Computed values

* GeSi (Pmma, #51), +1.2% biaxial strain in the (100) plane: DFT (r2SCAN) computed lowest direct band-gap energy E$_{dir}$ 0.789 eV
* antifluorite Na2Se (Fm-3m): DFT (LDA) computed lowest direct band-gap energy E$_{dir}$ 1.825 eV